Simulation summary

Within PET-OMAD-S (machine-learned potential), La₂SSe₂ (Immm, No. 71) is found to have a bulk modulus of 47 GPa.
Within GGA-PBEsol, Sn₄AsSbBr₂ (P2/m, No. 10) is found to have a bulk modulus of 42 GPa.
Within CHGNet 0.3.0+D3(BJ) (machine-learned potential), ZnCoSr₂O₂Se₂ (P3m1, No. 156) (remark: not the ground state) is found to have a bulk modulus of 56 GPa.
Sc3Ru2Ga (P4/mmm) was studied in GGA-PBEsol, where its bulk modulus equals 125 GPa.
Within PET-OMat-S (machine-learned potential), Sr₄GeTe₅ (I4/mmm, No. 139) is found to have a bulk modulus of 33 GPa.
Within PET-OMAD-S (machine-learned potential), CuSc₂Si₂ (P4/mbm, No. 127) is found to have a bulk modulus of 102 GPa.
Mg₄Sr (I4/m, No. 87) was studied in SevenNet-l3i5 (machine-learned potential), where its bulk modulus equals 25 GPa.
FeC₂N₂SeS (Cm, No. 8) was studied in rVV10 (remark: not the ground state), where its bulk modulus equals 25 GPa.